Computed values

Within r²SCAN on r²SCAN+rVV10 geometries, a Nb atom (bonded to 5 F, and to O of the surface) of intact adsorbed NbF5 on α-cristobalite SiO$_2$(101) with 4.9 Q³ silanols/nm² (0.61 nm⁻² coverage) (remark: less sure, as electrons probably drifted into a level that the hole pulls down) is found to have a Bader charge on Nb in the core-hole state, including the charge of the hole of 3.02 e and an increase in the adsorbate's Bader electron population with the core hole (an overestimate of the charge transfer) of 0.18.
The Nb-Zn pair (Nb$_{Sn}$–Zn$_{Sn}$) in rutile tin dioxide (charge -1, atom: Nb with 6 O at 1.87 to 2.11 Å, part of the defect) was studied in r²SCAN, where its ground-state q$_{Bader}$(Nb) equals 2.86 e.
Within r²SCAN, an Nb atom inserted into amorphous Ru$_{50}$Ta$_{50}$ (relaxed from the largest voids, site-averaged) (remark: a learned potential made the glass) is found to have a q$_{Bader}$(Nb) at the energy minimum of 0.67 e, an atoms-in-molecules (AIM) volume of Nb at its stable site of 14.5 Å³, a magnetic moment of Nb at rest (not at a saddle point) of 0.0 Bohr magnetons and a relaxed NN distance around Nb of 2.52 Å.
Within r²SCAN+rVV10, single Nb atom on freestanding graphene with a H-terminated four-atom hole (one C and its three neighbours), one H on each of 6 rim atoms (as adsorbed) is found to have an electrons lost by Nb according to Bader charge analysis of 1.16 e, a m$_{Hirshfeld}$(Nb) of 2.03 Bohr magnetons, a total magnetization of 3 Bohr magnetons and a nearest-neighbour Nb–C distance of 2.15 Å.
Within r²SCAN on r²SCAN+rVV10 geometries, a Nb atom (bonded to H and 5 Cl) of intact adsorbed NbCl5 on dimerized Si(100) (2×1) with a monolayer of H, one on each dimer atom (0.85 nm⁻² coverage) (remark: less sure, as electrons probably drifted into a level that the hole pulls down) is found to have a Bader charge on Nb in the core-hole state, including the charge of the hole of 2.06 e and an increase in the adsorbate's Bader electron population with the core hole (an overestimate of the charge transfer) of 0.37.
Pt-site Nb at the (111) ISF in platinum (Pt) (Fm-3m, no. 225) was studied in r²SCAN, where its Bader charge on Nb at the site closest to the fault plane equals 1.78 e, its nearest-neighbour distance of Nb at the site closest to the fault plane equals 2.762 Å, its Bader charge on Nb in the bulk-like region far from the fault equals 1.78 e, its shortest bond length of Nb in the bulk-like region away from the fault equals 2.753 Å and its relaxation volume Ω$_{rel}$ in the bulk-like region distant from the fault equals 1.5 Å³.
Nb substituting for Rh at the (110) antiphase boundary in rhodium aluminide (RhAl) (Pm-3m, no. 221) (R = 1/2[1-11], after in-plane sliding away from the ideal structure) was studied in r²SCAN, where its Bader charge on Nb at the site closest to the fault plane equals 0.20 e, its nearest-neighbour distance of Nb at the site closest to the fault plane equals 2.655 Å, its Bader charge on Nb in the bulk-like region far from the fault equals -0.31 e, its shortest bond length of Nb in the bulk-like region away from the fault equals 2.654 Å and its relaxation volume Ω$_{rel}$ in the bulk-like region distant from the fault equals 7.6 Å³.
Ir-site Nb at the (111) ISF in iridium (Ir) (Fm-3m, no. 225) was studied in r²SCAN, where its Bader charge on Nb at the site closest to the fault plane equals 1.62 e, its nearest-neighbour distance of Nb at the site closest to the fault plane equals 2.711 Å, its Bader charge on Nb in the bulk-like region far from the fault equals 1.63 e, its shortest bond length of Nb in the bulk-like region away from the fault equals 2.713 Å and its relaxation volume Ω$_{rel}$ in the bulk-like region distant from the fault equals 2.8 Å³.
Within r²SCAN, an Nb atom inserted into amorphous TiN (relaxed from the largest voids, site-averaged) (remark: a learned potential made the glass) is found to have a Q$_B$(Nb) at the TS of the lowest-E$_a$ hop of 1.20 e, a V$_{Bader}$(Nb) at the lowest-barrier saddle point of 15.2 Å³, a magnetic moment of Nb at the easiest hop's saddle of 0.0 Bohr magnetons and a distance from Nb to its nearest atom at the easiest hop's saddle of 2.04 Å.